First-principles data

Task: estimate the transition-state theory on r2SCAN+rVV10 result for the reaction Si-H* + BuSH → Si-SBu* + H2 (BuSH = butanethiol) on β-Si3N4(0001) with a mixed termination of Si-H at 6.0 nm⁻² and NH at 6.0 nm⁻² (1.50 nm² slab cell, gas phase at 10 Pa) (remark: this method missed its lab check on sticking probabilities).
Answer: log10 of the net rate per site in s⁻¹, ignoring competing reactions (150 °C) -18.5, log10 of the net rate per site in s⁻¹, ignoring competing reactions (250 °C) -15.2, log10 of the net rate per site in s⁻¹, ignoring competing reactions (350 °C) -12.9 and log10 of the net rate per site in s⁻¹, ignoring competing reactions (450 °C) -11.2

Q: What does transition-state theory on optB88-vdW//r2SCAN+rVV10 give for the reaction Ru(tmm)(CO)3 → Ru(tmm)(CO)2* + CO* (Ru(tmm)(CO)3 = tricarbonyl(trimethylenemethane)ruthenium) at a full inhibitor layer of hexanethiol (bound by HexSH → C6H13S* + ½ H2; 5.7 per nm²), less one molecule per cell, on bare (0001) face of ruthenium (1.57 nm² slab cell, gas phase at 10 Pa) (remark: not checked against measurements; from a constrained structure, not a true saddle; the inhibitors move aside, over an unknown barrier; the top may be a constrained point on the way into the layer; with estimated vibrations)?
A: The log10 of the net rate per site in s⁻¹, ignoring competing reactions (150 °C) is -8.3, the log10 of the net rate per site in s⁻¹, ignoring competing reactions (250 °C) is -7.1 and the log10 of the net rate per site in s⁻¹, ignoring competing reactions (350 °C) is -8.0.

Task: estimate the transition-state theory on r2SCAN+rVV10 result for the reaction AlMe3 → AlMe2* + Me* (AlMe3 = trimethylaluminium) at a full inhibitor layer of bis(dimethylamino)dimethylsilane (bound by SiMe2(NMe2)2 + H* → SiC4H12N* + C2H7N; 1.8 per nm²) on OH-terminated amorphous Al2O3 (7.2 OH nm⁻²) (1.11 nm² slab cell, gas phase at 10 Pa) (remark: not checked against measurements; from a constrained structure, not a true saddle; one patch of a glass that a learned potential made; the product can fall back, so it assumes a further step that takes 1 s; the slab has a lower form; the true top may be higher; with estimated vibrations).
Answer: log10 of the net rate per site in s⁻¹, ignoring competing reactions (150 °C) -11.9, log10 of the net rate per site in s⁻¹, ignoring competing reactions (250 °C) -9.7 and log10 of the net rate per site in s⁻¹, ignoring competing reactions (350 °C) -10.0

Q: What does transition-state theory on optB88-vdW//r2SCAN+rVV10 give for the reaction [CH3O3S]* + Hf(NMe2)4 → NMe2* + [CH3O3S]Hf(NMe2)3* (Hf(NMe2)4 = tetrakis(dimethylamido)hafnium) at a full inhibitor layer of methanesulfonic acid (bound by MeSO3H → CH3SO3* + ½ H2; 6.1 per nm²), less one molecule per cell, on bare (110) face of tungsten (1.48 nm² slab cell, gas phase at 10 Pa) (remark: not checked against measurements; a lower path may exist; an unconfirmed saddle; its electronic state is in doubt; the product can fall back, so it assumes a further step that takes 1 s; with estimated vibrations)?
A: The log10 of the net rate per site in s⁻¹, ignoring competing reactions (150 °C) is -25.3, the log10 of the net rate per site in s⁻¹, ignoring competing reactions (250 °C) is -24.2 and the log10 of the net rate per site in s⁻¹, ignoring competing reactions (350 °C) is -23.5.

Q: What does transition-state theory on optB88-vdW//r2SCAN+rVV10 give for the reaction Mo(PhEt)2 → C16H19Mo* + H* (by C-H scission, on the surface's metal atoms; Mo(PhEt)2 = bis(ethylbenzene)molybdenum) at a full inhibitor layer of pyridine (bound by pyridine → C5H4N* + ½ H2; 4.5 per nm²) on TiN(100) (clean surface) (1.78 nm² slab cell, gas phase at 10 Pa) (remark: not checked against measurements; a structure isn't fully relaxed; its electronic state is in doubt; other bonds change too; the inhibitors move aside, over an unknown barrier; with estimated vibrations)?
A: The log10 of the net rate per site in s⁻¹, ignoring competing reactions (150 °C) is -22.0, the log10 of the net rate per site in s⁻¹, ignoring competing reactions (250 °C) is -18.2 and the log10 of the net rate per site in s⁻¹, ignoring competing reactions (350 °C) is -15.5.

Task: estimate the transition-state theory on r2SCAN+rVV10 result for the reaction O-H* + Mo(cht)(CO)3 → O-Mo(CO)3(cht·H)* (Mo(cht)(CO)3 = tricarbonyl(cycloheptatriene)molybdenum) on amorphous SiO2 with 4.1 OH per nm² (1.45 nm² cell, gas at 10 Pa) (remark: this method missed its lab check on sticking probabilities; a lower path may exist; one patch of a glass that a learned potential made; the product can fall back, so it assumes a further step that takes 1 s; the slab has a lower form).
Answer: log10 of the net rate per site in s⁻¹, ignoring competing reactions (150 °C) -2.2, log10 of the net rate per site in s⁻¹, ignoring competing reactions (250 °C) -4.4, log10 of the net rate per site in s⁻¹, ignoring competing reactions (350 °C) -5.9 and log10 of the net rate per site in s⁻¹, ignoring competing reactions (450 °C) -7.0

Q: What does transition-state theory on rev-vdW-DF2//r2SCAN+rVV10 give for the reaction Hf(NMe2)4 → Hf(NMe2)3* + NMe2* (Hf(NMe2)4 = tetrakis(dimethylamido)hafnium) at a full inhibitor layer of 1-hexyne (bound by BuCCH → C6H9* + ½ H2; 6.1 per nm²), less one molecule per cell, on bare (111) face of copper (1.48 nm² slab cell, gas phase at 10 Pa) (remark: not checked against measurements; a surface atom is drawn up, over an unknown barrier; from a constrained structure, not a true saddle; its electronic state is in doubt; the final products' energy is unknown; the inhibitors move aside, over an unknown barrier; with estimated vibrations)?
A: The log10 of the net rate per site in s⁻¹, ignoring competing reactions (150 °C) is -48.6, the log10 of the net rate per site in s⁻¹, ignoring competing reactions (250 °C) is -40.3 and the log10 of the net rate per site in s⁻¹, ignoring competing reactions (350 °C) is -34.7.

Task: estimate the transition-state theory on r2SCAN+rVV10 result for the reaction [C4H9O3P]H* + MoO2Cl2 → [C4H9O3P]MoOCl2(OH)* at a full inhibitor layer of butylphosphonic acid (bound by BuPO3H2 → PC4H10O3* + ½ H2; 5.9 per nm²) on bare (110) face of molybdenum (1.54 nm² slab cell, gas phase at 10 Pa) (remark: not checked against measurements; a higher saddle may lie on the way; the adsorbed precursor is ionized, so this holds only at about one per cell; with estimated vibrations).
Answer: log10 of the net rate per site in s⁻¹, ignoring competing reactions (250 °C) -19.6, log10 of the net rate per site in s⁻¹, ignoring competing reactions (400 °C) -15.5 and log10 of the net rate per site in s⁻¹, ignoring competing reactions (550 °C) -12.8

Task: estimate the transition-state theory on ωB97M-V//r2SCAN+rVV10 result for the reaction O-H* + Hf(NMe2)4 → O-Hf(NMe2)3* + HNMe2 (Hf(NMe2)4 = tetrakis(dimethylamido)hafnium) at a full inhibitor layer of (dimethylamino)trimethylsilane (bound by SiMe3(NMe2) + H* → SiC3H9* + C2H7N; 3.0 per nm²), less one molecule per cell, on hydroxylated m-ZrO2(-111) with 4.5 bridging OH/nm² (1.33 nm² slab cell, gas phase at 10 Pa) (remark: not checked against measurements; with estimated vibrations).
Answer: log10 of the net rate per site in s⁻¹, ignoring competing reactions (150 °C) -0.3, log10 of the net rate per site in s⁻¹, ignoring competing reactions (250 °C) -1.4 and log10 of the net rate per site in s⁻¹, ignoring competing reactions (350 °C) -2.1

Q: What does transition-state theory on optB88-vdW//r2SCAN+rVV10 give for the reaction [C4H9S]* + MoCl5 → Cl* + [C4H9S]MoCl4 at a full inhibitor layer of butanethiol (bound by BuSH + OH* → C4H9S* + H2O; 3.1 per nm²) on amorphous Ta2O5 with 4.7 OH per nm² (1.27 nm² cell, gas at 10 Pa) (remark: not checked against measurements; a higher saddle may lie on the way; from a constrained structure, not a true saddle; in the adsorbed product the ligand only bridges to the surface; one patch of a glass that a learned potential made; other bonds change too; the products lie above the transition state; the separated products may be too high; the slab has a lower form; with estimated vibrations)?
A: The log10 of the net rate per site in s⁻¹, ignoring competing reactions (250 °C) is 4.1, the log10 of the net rate per site in s⁻¹, ignoring competing reactions (400 °C) is 4.1 and the log10 of the net rate per site in s⁻¹, ignoring competing reactions (550 °C) is 4.0.

Task: estimate the transition-state theory on HSE06-D3(BJ)//r2SCAN+rVV10 result for the reaction Ru(tmm)(CO)3 → C7H5O3Ru* + H* (by C-H scission, and then H2O leaves to the gas, taking the surface's OH with it; Ru(tmm)(CO)3 = tricarbonyl(trimethylenemethane)ruthenium) on wurtzite CoO(0001) with 5.7 bridging OH per nm² (a model of cobalt's native oxide) (1.40 nm² cell, gas at 10 Pa) (remark: r2SCAN+rVV10 missed its lab check on sticking probabilities; a lower path may exist; an upper limit; with estimated vibrations).
Answer: log10 of the net rate per site in s⁻¹, ignoring competing reactions (150 °C) -10.5, log10 of the net rate per site in s⁻¹, ignoring competing reactions (250 °C) -7.9, log10 of the net rate per site in s⁻¹, ignoring competing reactions (350 °C) -6.2 and log10 of the net rate per site in s⁻¹, ignoring competing reactions (450 °C) -4.9

Q: What does transition-state theory on ωB97M-V//r2SCAN+rVV10 give for the reaction O-H* + Hf(MeCp)2Me(OMe) → O-Hf(MeCp)2Me* + MeOH (Hf(MeCp)2Me(OMe) = methoxo(methyl)bis(methylcyclopentadienyl)hafnium) on OH-terminated amorphous HfO2 (6.7 OH nm⁻²) (1.19 nm² slab cell, gas phase at 10 Pa) (remark: r2SCAN+rVV10 missed its lab check on sticking probabilities; a lower path may exist; one patch of a glass that a learned potential made)?
A: The log10 of the net rate per site in s⁻¹, ignoring competing reactions (150 °C) is -1.2, the log10 of the net rate per site in s⁻¹, ignoring competing reactions (250 °C) is 1.5, the log10 of the net rate per site in s⁻¹, ignoring competing reactions (350 °C) is 1.1 and the log10 of the net rate per site in s⁻¹, ignoring competing reactions (450 °C) is 0.4.